Calculated properties

C (Fd-3m), In migration by the vacancy mechanism, path: the lowest for long-range travel, on C's site, paired with a vacancy of C, charge -2 | HSE06 (remark: depends on the cell's size) | E_mig 10.46 eV
AlSc (Pm-3m), vacancy-assisted Sn migration, on Al's site, paired with a vacancy of Al | r2SCAN (remark: not checked against measurements; the whole cell distorts, so it may depend on the cell's size; an upper bound; activation energies built on it missed their lab check) | migration barrier in all three dimensions 2.72 eV | peak energy of the highest impurity–vacancy exchange step, measured from the most strongly bound impurity–vacancy pair 2.50 eV
rhodium aluminide (RhAl) (Pm-3m), vacancy-assisted Ni migration, on Al's site, paired with a vacancy of Al | r2SCAN (remark: not checked against measurements; activation energies built on it missed their lab check) | migration barrier in all three dimensions 2.60 eV | peak energy of the highest impurity–vacancy exchange step, measured from the most strongly bound impurity–vacancy pair 2.60 eV
AlIr (Pm-3m), vacancy-assisted Zn migration, on Ir's site, paired with a vacancy of Ir | r2SCAN (remark: not checked against measurements; the ideal crystal is unstable in this method; an upper bound; activation energies built on it missed their lab check) | migration barrier in all three dimensions 4.91 eV | peak energy of the highest impurity–vacancy exchange step, measured from the most strongly bound impurity–vacancy pair 1.14 eV
cobalt disilicide (CoSi2) (Fm-3m), vacancy-assisted Ga migration, on Si's site, paired with a vacancy of Si | RPBE on r²SCAN geometries (remark: not checked against measurements; a structure wasn't relaxed in its final electronic state; a saddle isn't fully relaxed; an upper bound; activation energies built on it missed their lab check) | migration barrier in all three dimensions 1.49 eV | peak energy of the highest impurity–vacancy exchange step, measured from the most strongly bound impurity–vacancy pair 0.95 eV
cubic scandium(III) oxide, W hopping between interstitial positions, path: the lowest for long-range travel, charge +2 | PBEsol (remark: not checked against measurements) | E_mig 2.82 eV | pressure derivative of the migration barrier, dE_m/dP -2.7 Å^3
iridium (Ir) (Fm-3m), vacancy-assisted K migration, on Ir's site, paired with a vacancy of Ir | RPBE on r²SCAN geometries (remark: not checked against measurements) | migration barrier in all three dimensions 2.36 eV | peak energy of the highest impurity–vacancy exchange step, measured from the most strongly bound impurity–vacancy pair 0.17 eV | impurity–vacancy binding energy (positive if attractive) 0.73 eV
diffusion of the interstitial F along the (114)[1-10] symmetric tilt grain boundary in C11b MoSi2 | PBEsol (remark: not checked against measurements; some host atoms leave their sites in the lowest form) | Em along [1-10] 1.83 eV | Em along [22-1] 1.83 eV | lowest-direction migration energy relative to bulk 1.59 eV | migration barrier in the easiest direction minus the bulk's, plus the segregation energy -1.67 eV
diffusion of the pair of substitutional W and a vacancy on Ti sites in bulk C54 TiSi2 | PBEsol (remark: not checked against measurements) | E_mig 5.50 eV
TaB2 (P6/mmm), Ag migration by the vacancy mechanism, on Ta's site, paired with a vacancy of Ta | RPBE on r²SCAN geometries (remark: not checked against measurements; an upper bound; activation energies built on it missed their lab check) | migration barrier within the (001) plane 5.45 eV | Em (3D), upper bound 7.50 eV | peak energy of the highest impurity–vacancy exchange step, measured from the most strongly bound impurity–vacancy pair 0.27 eV
vanadium mononitride (VN) (P-6m2), Mo hopping between interstitial positions | optB86b-vdW on r²SCAN geometries (remark: not checked against measurements; a lower path may be missing) | migration barrier within the (001) plane 2.47 eV | Em (3D), upper bound 3.09 eV | transition-state solution energy of Mo, highest saddle, vs. elemental bulk Mo 12.82 eV | activation energy for migration as a true interstitial, with no stop on a host atom's site 1.42 eV
AlTi2N (P63/mmc), vacancy-assisted Zn migration, on Al's site, paired with a vacancy of Al | RPBE on r²SCAN geometries (remark: not checked against measurements; activation energies built on it missed their lab check) | migration barrier within the (001) plane 0.68 eV | peak energy of the highest impurity–vacancy exchange step, measured from the most strongly bound impurity–vacancy pair 0.61 eV
Nb4N3 (I4/mmm), Mo hopping between interstitial positions | PBEsol on r²SCAN geometries (remark: not checked against measurements; a lower path may be missing) | migration barrier in all three dimensions 2.93 eV | transition-state solution energy of Mo, highest saddle, vs. elemental bulk Mo 9.99 eV
tantalum mononitride (TaN) (P-62m), Co hopping between interstitial positions | RPBE on r²SCAN geometries (remark: not checked against measurements) | Em along [001] 1.64 eV | migration barrier in all three dimensions 2.59 eV
trinickel silicide (Ni3Si) (Pm-3m), Ir hopping between interstitial positions | PBEsol on r²SCAN geometries (remark: not checked against measurements) | migration barrier within the (100) plane 1.38 eV | migration barrier in all three dimensions 1.46 eV | transition-state solution energy of Ir, highest saddle, vs. elemental bulk Ir 5.40 eV
cubic Y2O3 (Ia-3), Mn migration by the interstitial mechanism, path: the lowest for long-range travel, charge +2 | PBEsol (remark: not checked against measurements) | E_mig 0.62 eV
tantalum disilicide (TaSi2) (P6222), Ga hopping between interstitial positions | RPBE on r²SCAN geometries (remark: not checked against measurements) | Em along [001] 0.61 eV | migration barrier in all three dimensions 0.66 eV | transition-state solution energy of Ga, highest saddle, vs. elemental bulk Ga 4.96 eV | true interstitial energy above the ground-state configuration on a host lattice site 0.22 eV | activation energy for migration as a true interstitial, with no stop on a host atom's site 1.40 eV
ZrB2 (P6/mmm), Pt migration by the interstitial mechanism | r2SCAN (remark: not checked against measurements; a lower path may be missing) | migration barrier within the (001) plane 4.44 eV | Em (3D), upper bound 4.46 eV | activation energy for migration as a true interstitial, with no stop on a host atom's site 0.33 eV
diffusion of the pair of substitutional Mg and a vacancy on Si sites in bulk MnP-type NiSi | RPBE (remark: not checked against measurements) | E_mig 1.23 eV
diniobium nitride (Nb2N) (P-31m), Sn hopping between interstitial positions | RPBE on r²SCAN geometries (remark: not checked against measurements; a lower, disordered structure isn't counted) | migration barrier within the (001) plane 0.78 eV | migration barrier in all three dimensions 1.83 eV | transition-state solution energy of Sn, highest saddle, vs. elemental bulk Sn 9.00 eV | true interstitial energy above the ground-state configuration on a host lattice site 0.32 eV | activation energy for migration as a true interstitial, with no stop on a host atom's site 0.47 eV
diffusion of the interstitial H along the coincidence interface of NiAl(110) with two sheets of graphene, matched at 9:20 surface cells, rotated by 30°, graphene strained by 0.8% and -1.2% | RPBE+D4 (remark: the same calculation in r2SCAN missed its lab check; an idealized interface) | Em along [001] 0.26 eV | Em along [1-10] 0.70 eV | lowest-direction migration energy relative to bulk -0.28 eV | migration barrier in the easiest direction minus the bulk's, plus the segregation energy -1.33 eV
zirconium disilicide (ZrSi2) (Cmcm), vacancy-assisted Pd migration, on Si's site, paired with a vacancy of Si, axes c < a < b | optB86b-vdW on r²SCAN geometries (remark: not checked against measurements; activation energies built on it missed their lab check) | migration barrier within the (010) plane 1.34 eV | Em (3D), upper bound 2.36 eV | peak energy of the highest impurity–vacancy exchange step, measured from the most strongly bound impurity–vacancy pair 1.34 eV
dimolybdenum carbide (Mo2C) (Pbcn), vacancy-assisted Be migration, on Mo's site, paired with a vacancy of Mo, axes a < c < b | optB86b-vdW on r²SCAN geometries (remark: not checked against measurements; activation energies built on it missed their lab check) | Em along [001] 2.34 eV | in-plane (010) migration barrier, upper bound 2.76 eV | Em (3D), upper bound 2.91 eV | peak energy of the highest impurity–vacancy exchange step, measured from the most strongly bound impurity–vacancy pair 1.11 eV
tantalum hemicarbide (Ta2C) (P-3m1), vacancy-assisted Sn migration, on Ta's site, paired with a vacancy of Ta | r2SCAN (remark: not checked against measurements; activation energies built on it missed their lab check) | migration barrier within the (001) plane 4.48 eV | Em (3D), upper bound 6.63 eV | peak energy of the highest impurity–vacancy exchange step, measured from the most strongly bound impurity–vacancy pair 4.48 eV
IrSi (Pnma), Cr migration by the vacancy mechanism, on Ir's site, paired with a vacancy of Ir, axes b < a < c | r2SCAN (remark: not checked against measurements; activation energies built on it missed their lab check) | Em along [010] 3.18 eV | Em (3D), upper bound 3.21 eV | peak energy of the highest impurity–vacancy exchange step, measured from the most strongly bound impurity–vacancy pair 3.18 eV
dititanium nitride (Ti2N) (P42/mnm), vacancy-assisted Zr migration, on Ti's site, paired with a vacancy of Ti | optB86b-vdW on r²SCAN geometries (remark: not checked against measurements; activation energies built on it missed their lab check) | Em along [001] 2.30 eV | Em (3D), upper bound 2.33 eV | peak energy of the highest impurity–vacancy exchange step, measured from the most strongly bound impurity–vacancy pair 1.95 eV
dinickel silicide (Ni2Si) (Pnma), vacancy-assisted Re migration, on Ni's site, paired with a vacancy of Ni, axes b < a < c | PBEsol on r²SCAN geometries (remark: not checked against measurements; activation energies built on it missed their lab check) | Em along [010] 1.79 eV | in-plane (100) migration barrier, upper bound 2.49 eV | Em (3D), upper bound 2.82 eV | peak energy of the highest impurity–vacancy exchange step, measured from the most strongly bound impurity–vacancy pair 1.79 eV
titanium mononitride (TiN) (Fm-3m), vacancy-assisted Sc migration, on Ti's site, paired with a vacancy of Ti | optB86b-vdW on r²SCAN geometries (remark: not checked against measurements; activation energies built on it missed their lab check) | migration barrier in all three dimensions 3.88 eV | peak energy of the highest impurity–vacancy exchange step, measured from the most strongly bound impurity–vacancy pair 3.88 eV
ruthenium aluminide (RuAl) (Pm-3m), vacancy-assisted Ca migration, on Al's site, paired with a vacancy of Al | optB86b-vdW on r²SCAN geometries (remark: not checked against measurements; an upper bound; activation energies built on it missed their lab check) | migration barrier in all three dimensions 3.46 eV | peak energy of the highest impurity–vacancy exchange step, measured from the most strongly bound impurity–vacancy pair 2.38 eV
Pd2Si (P-62m), Cu migration by the interstitial mechanism | optB86b-vdW on r²SCAN geometries (remark: not checked against measurements; the whole cell distorts, so it may depend on the cell's size; a lower path may be missing) | migration barrier within the (001) plane 1.88 eV | migration barrier in all three dimensions 2.99 eV | transition-state solution energy of Cu, highest saddle, vs. elemental bulk Cu 2.26 eV
zirconium monocarbide (ZrC) (Fm-3m), Ir hopping between interstitial positions | RPBE on r²SCAN geometries (remark: not checked against measurements) | migration barrier in all three dimensions 1.62 eV | transition-state solution energy of Ir, highest saddle, vs. elemental bulk Ir 8.34 eV | true interstitial energy above the ground-state configuration on a host lattice site 0.80 eV | activation energy for migration as a true interstitial, with no stop on a host atom's site 0.81 eV
hafnium mononitride (HfN) (Fm-3m), Nb hopping between interstitial positions | r2SCAN (remark: not checked against measurements) | migration barrier in all three dimensions 1.66 eV | transition-state solution energy of Nb, highest saddle, vs. elemental bulk Nb 12.86 eV